Calculated properties

crystal; symmetry; system; theory; remark; result
HfO₂(1̄11) (monoclinic, clean surface); -; "surface Hf atom (bonded to 6 O, and to O of the adsorbate; 1.4 Å below the adsorbate-free surface's top heavy atom; one of 3 alike) beside intact adsorbed dicobalt hexacarbonyl tert-butylacetylene, adsorbate coverage of 0.76 per nm²"; r²SCAN ΔSCF on r²SCAN+rVV10 geometries; "its lab check passed, but had no case like this; at best metastable, as a reacted form is lower; less sure for a transition metal in a compound"; initial-state part of the Hf 4f7/2 shift (relative to the substrate's own line) 0.08 eV
the aqueous cleavage of the Zr-O bond of ZrF3-OSi(OH)3 (a cluster model of a silicate of Zr) by HCl; -; 3 further explicit waters, etchant at 1 mol/L, its parts already together, an alternative to the lowest path found, a path on which the metal first binds the new group; LC-ωPBE-D3(BJ)/SMD//B3LYP-D4; "this method missed its lab check; the metal has fewer neighbors than in many solids, so may react far more easily than its film; the metal may hold too few waters; ωB97M-V's barriers on metals are below measured ones; forms with a further bridge, which can be much lower, were left out"; Gibbs energy barrier at 25 °C (largest rise from the reactants or any minimum reached first) 42.4 kJ/mol
H-terminated Ge(100)-(2×1) (one H per dimer atom); -; "Sn atom (in C6H18N3Sn; bonded to 3 N, and to Ge of the surface) of the adsorbed product of the step Ge-H* + Sn(NMe2)4 → Ge-Sn(NMe2)3* + HNMe2, adsorbate coverage of 0.78 per nm²"; HSE06 ΔSCF on r²SCAN+rVV10 geometries; "not checked against measurements; the product may have lower forms"; core-level Sn 3d5/2 binding-energy shift (relative to Sn bonded to 4 N in gaseous Sn(NMe2)4) -1.41 eV
bare CoSi2(111), ending in a Si-Co-Si trilayer; -; "surface Co atom (bonded to 7 Si, and to Ti of the adsorbate; 0.5 Å below the adsorbate-free surface's top heavy atom) beside intact adsorbed TiBr4, coverage 0.91 per nm²"; r²SCAN ΔSCF on r²SCAN+rVV10 geometries; "its lab check passed, but had no case like this; partly dissociated, with a bond stretched by over 18%; its calibration, in a metal, may not carry over; at best metastable, as a reacted form is lower"; core-level Co 2p3/2 binding energy (from the Fermi level, calibrated to one measured line) 778.86 eV
Al(Me-amd)(CH₃) adsorbed on Al-terminated Ni₂Al₃(101̄1); -; Me-amd: N,N'-dimethylacetamidinate; rev-vdW-DF2; -; "work function change on adsorption (one adsorbate per 1.21 nm²) -0.31 eV; highest harmonic wavenumber of the adsorbate 3003 cm-1"
amorphous In-Zn oxide (In:Zn = 2:1); -; O atom (bonded to 2 In and 1 Zn at 1.98 to 2.24 Å), defect-free, quenched sample 3; r²SCAN with semicore states; "such values missed their lab check; a learned potential made the glass"; quadrupole coupling C_Q of ¹⁷O 2.92 MHz
zircon-type HfSiO₄; -; yttrium-vacancy pair (Y_Hf–V_O), charge 0, spin 1/2, about Cs symmetry, nucleus: Y with 7 O at 2.17 to 2.36 Å, part of the defect, 3.66 Å from the atom with the most spin; PBEsol on HSE06 geometries; "this charge is never the stable one; the isotropic part lacks core polarization"; "isotropic ⁸⁹Y hyperfine coupling a -12.2 MHz; axial ⁸⁹Y hyperfine coupling b (A∥ = a + 2b) -2.45 MHz"
polar orthorhombic (Pca21) Hf0.5Zr0.5O2 with Zn on 6.25% of the cation sites and W on 6.25% of the cation sites; -; stress-free, one quasi-random Hf14Zr14Zn2W2O64 cell, single domain, axis 1 the long one and 3 along the polarization as counted from fluorite; r2SCAN meta-GGA; not checked against measurements; "elastic constant C44 82 GPa; elastic constant C55 74 GPa; elastic constant C66 105 GPa"
wurtzite AlN; -; scandium-hydrogen pair (Sc_Al–Hᵢ), total magnetic moment 1 μB for q = 0 and 0 μB for q = -1; DD-r²SCAN + one-dimensional multiphonon theory with HSE06 coupling; "one charge is never the lowest (negative U); such values missed their lab check badly, and real capture can be far faster"; direct multiphonon capture cross-section at 300 K (electron capture at charge 0) 1e-23 cm²
zinc-blende GaP; F-43m; Ta on Ga's site, in its lowest form at each charge; r2SCAN meta-GGA; "the spin is unsure; not checked against measurements"; "lowest principal value of the elastic dipole (positive if it expands the crystal) (charge -1, Fermi level at the valence band top) 2.2 eV; middle principal value of the elastic dipole (positive if it expands the crystal) (charge -1, Fermi level at the valence band top) 2.2 eV; highest principal value of the elastic dipole (positive if it expands the crystal) (charge -1, Fermi level at the valence band top) 5.0 eV"
hydroxylated α-Al2O3(0001), with 15.3 bridging OH per nm²; -; band of the O-H stretch of hydrogen-bonded OH bonded to two Al (2 modes per cell) at the reacting site after the step O-SiMe3* + TiCl4 → O-TiCl3* + SiMe3Cl (earlier: SiMe3(NMe2) binds at O-H and loses NMe2 as HNMe2), 1.4 nm² cell; DFT (PBEsol); "not checked against measurements; the product may have lower forms; rough, from few k-points"; infrared intensity (per cell, summed over both in-plane directions) 880 km/mol
C on Si's site near the interface of nitrided SiO2 on the polar faces of 4H-SiC; -; 0.9 Å into the amorphous SiO2 from interface 2, the C face, (000-1), of 4H-SiC against nitrided SiO2, at a site bonded to 1 C + 3 O; HSE06 hybrid DFT; "one site in one model; one charge is only metastable; includes a wider rearrangement of the stack; its depth differs with its charge; this method missed its lab check; includes rebonding"; mass-weighted displacement ΔQ between the charge states (0/-2) 24.1 amu^½ Å
uncovered, distorted (100) face of TaN in its cubic phase; -; "surface N atom (bonded to 4 Ta, and to Ta of the adsorbate; 0.4 Å above the adsorbate-free surface's top heavy atom) beside intact adsorbed Ta(NMe2)5, adsorbate coverage of 0.65 per nm²"; PBEsol ΔSCF on r²SCAN+rVV10 geometries; "its lab check passed, but had no case like this; the thin slab distorts; the surface is metastable, as it has a lower form; partly dissociated, with a bond stretched by over 18%; the slab is probably too thin, so it may be 0.4 eV off"; "core-level N 1s binding energy (from the Fermi level, calibrated to one measured line) 398.02 eV; core-level N 1s binding-energy shift (relative to the substrate's own line) -0.62 eV"
aqueous cleavage of the Sn-O bond of Sn(OH)3-OZn(OH)(H2O)2 (a cluster model of an oxide of In, Ga, Zn or Sn, such as IGZO or ITO) by water; -; hydrolysis pathway, in pure water, 3 extra water molecules treated explicitly; ωB97M-V/SMD//B3LYP-D4; "this method missed its lab check; includes the metal's uptake of water; the metal may hold too few waters; forms with a further bridge, which can be much lower, were left out"; Gibbs energy of the product complex relative to the separated reactants (25 °C) -72.8 kJ/mol
W(NtBu)2(NMe2)2 adsorbed on bare Al(111); -; not dissociated, surface concentration 0.69E14 cm-2; r²SCAN+rVV10; -; "deformation energy of the surface 0.44 eV; deformation energy of the adsorbate 2.43 eV; interaction energy of the deformed adsorbate and surface -4.33 eV; nonlocal dispersion term of the adsorption energy -0.98 eV"
W₂C; P3̄1m; sodium diffusing by the vacancy mechanism, W-substitutional, in a pair with V_W, rich limits at Δμ_i = 0 or zero vacancy formation energy, whichever is reached first, without other compounds; r2SCAN meta-GGA; "this method missed its lab check; diffusion in real samples may be far faster"; "activation energy of diffusion with equilibrium vacancies (W-rich) 4.58 eV; activation energy of diffusion with equilibrium vacancies (C-rich) 4.54 eV"